Calculated properties

When Y$_2$NiIn in P4/mmm is calculated with r2SCAN (remark: doubtful), the ⟨v$_F$⟩ is 4.809 10⁵ m/s.